First-principles data

G0W0 with the Bethe-Salpeter equation (from r2SCAN) gives Nd2Ce2O7 (Fd-3m, cubic) (remark: 4f levels left out) a lowest direct exciton energy (G0W0+BSE) of 3.54 eV and a calculated excitonic binding energy entering the optical bandgap of 0.47 eV.
G0W0 with the Bethe-Salpeter equation (from r2SCAN) gives TeSO4 (Cc) a lowest direct exciton energy (G0W0+BSE) of 4.69 eV and a calculated excitonic binding energy entering the optical bandgap of 0.62 eV.
G0W0 with the Wannier-Mott model (from r2SCAN) gives 2H-gallium(II) sulfide (remark: with the binding by the Wannier-Mott model) a lowest direct exciton energy (G0W0+BSE) of 3.00 eV.
G0W0 with the Wannier-Mott model (from r2SCAN) gives hexagonal GaInO3 (P6_3/mmc, hexagonal) (remark: with the binding by the Wannier-Mott model) a lowest direct exciton energy (G0W0+BSE) of 3.84 eV.